BEEF-vdW predicts that neutral interstitial arsenic in Sr2PdNi3As4 (strontium palladium nickel arsenide) (space group P-4m2) (30-atom cell) has a density of states within about 0.4 eV of the Fermi level of 0.470 states/eV per atom. r2SCAN+SOC gives niobium replacing tantalum (next to 3 Se and 3 Te) in TaWSe3Te (space group P3m1) (1 in 8) (remark: doubtful: the cells may differ in a second way, such as a distortion that only some of them made, so their differences needn't come from the stated change) a density of states within about 0.4 eV of the Fermi level of 0.350 states/eV per atom. DFT (PBEsol) predicts that a neutral vacant cobalt site in Y2Co2Zn intermetallic (space group P4/mbm) (30-atom cell) has a density of states within about 0.4 eV of the Fermi level of 0.904 states/eV per atom, a spin polarisation near the Fermi level of -1.94 % and a largest spin moment on one atom of 0.428 μB. rMS-RPBEl predicts that Cu substituting for Mn in Mn2Rh3Sb (space group P-3m1) (1 in 12) has a density of states within about 0.4 eV of the Fermi level of 0.417 states/eV per atom, a spin polarisation near the Fermi level of 20.24 %, a net spin moment of the cell of 53.4 μB and a largest spin moment on one atom of 3.925 μB. DFT (PBEsol) predicts that neutral tellurium on the silver site (site 1 of 3) in Ag5BiTe6 (silver bismuth telluride) (space group C2/m) (36-atom cell) has a density of states within about 0.4 eV of the Fermi level of 0.459 states/eV per atom. WC predicts that PtAu2Zn (space group I-4m2) has a density of states within about 0.4 eV of the Fermi level of 0.265 states/eV per atom. r2SCAN+SOC gives selenium replacing phosphorus in Y8As4P3S (space group R-3m) (1 in 6) a density of states within about 0.4 eV of the Fermi level of 0.190 states/eV per atom. OFR2 predicts that As substituting for S (next to 3 Pt) in ZrPt2S2Se4 (space group P3m1) (12.5% As) has a density of states within about 0.4 eV of the Fermi level of 0.160 states/eV per atom. DFT (PBEsol) predicts that mercury replacing aluminum in CsCl-type iron monoaluminide (6.25% Hg) has a density of states within about 0.4 eV of the Fermi level of 1.149 states/eV per atom, a spin polarisation near the Fermi level of -56.93 %, a net spin moment of the cell of 11.28 μB and a largest spin moment on one atom of 0.876 μB. SOGGA gives a neutral carbon interstitial defect in La2AuGa7 intermetallic (space group P-4m2) (30-atom cell) a density of states within about 0.4 eV of the Fermi level of 0.318 states/eV per atom. rMS-RPBEl predicts that Ca3Cu4 intermetallic (space group R-3) has a density of states within about 0.4 eV of the Fermi level of 0.451 states/eV per atom. r2SCAN+SOC gives Sb substituting for Si in NiSi (space group Pmmn) (1 in 16) a density of states within about 0.4 eV of the Fermi level of 0.327 states/eV per atom. MS-PBEl predicts that HfZr2AuN (hafnium zirconium gold nitride) (space group P4/mmm) has a density of states within about 0.4 eV of the Fermi level of 0.603 states/eV per atom and an energy of mixing from Hf3AuN and Zr3AuN in the Pm-3m structure of 0.186 meV/atom. DFT (PBEsol) gives a neutral vacant germanium site in Ba2GeBi5 (space group I4mm) (32-atom cell) a density of states within about 0.4 eV of the Fermi level of 0.515 states/eV per atom. DFT (PBEsol) gives mercury replacing zinc (next to 4 Ir and 6 Zn) in LaIr4Zn8 intermetallic (space group C2/m) (1 in 16) a density of states within about 0.4 eV of the Fermi level of 0.440 states/eV per atom. DFT (r2SCAN) predicts that BaNbP2O8 (space group P-3m1) has a density of states within about 0.4 eV of the Fermi level of 0.386 states/eV per atom. DFT (PBEsol) gives lead replacing gallium in L12 Fe3Ga (1 in 8) a density of states within about 0.4 eV of the Fermi level of 0.636 states/eV per atom, a spin polarisation near the Fermi level of -28.48 %, a net spin moment of the cell of 54.93 μB and a largest spin moment on one atom of 2.356 μB. DFT (r2SCAN) predicts that aluminum replacing zinc in Sr3CoZnO6 (strontium cobalt zinc oxide) (space group R-3c) (1 in 4) (remark: doubtful: the run may have ended in a false, metastable or unconverged electronic or spin state) has a density of states within about 0.4 eV of the Fermi level of 0.295 states/eV per atom, a spin polarisation near the Fermi level of -1.08 % and a net spin moment of the cell of 0.706 μB. mBEEF predicts that a neutral vacant lanthanum site in LaMn2Al2C (lanthanum manganese aluminum carbide) (space group P4/mmm) (24-atom cell) has a density of states within about 0.4 eV of the Fermi level of 0.573 states/eV per atom, a spin polarisation near the Fermi level of 9.49 % and a largest spin moment on one atom of 2.752 μB. DFT (PBEsol) gives a neutral carbon interstitial defect in Ba2Al7Ge (barium aluminum germanide) (space group P-4m2) (40-atom cell) a density of states within about 0.4 eV of the Fermi level of 0.300 states/eV per atom. hybrid DFT (HSE06) predicts that MnFeAl12 intermetallic (space group Amm2) has a density of states within about 0.4 eV of the Fermi level of 0.221 states/eV per atom. r2SCAN+SOC gives iridium replacing silicon in B2 iron monosilicide (1 in 16) a density of states within about 0.4 eV of the Fermi level of 0.523 states/eV per atom. optB88-vdW gives antimony replacing niobium (site 2 of 3) in Nb3WSeTe7 (space group Cm) (1 in 9) a density of states within about 0.4 eV of the Fermi level of 0.627 states/eV per atom. TASK predicts that neutral iridium on the silicon site in TaIrSi (tantalum iridium silicide) (space group Pnma) (24-atom cell) has a density of states within about 0.4 eV of the Fermi level of 0.328 states/eV per atom.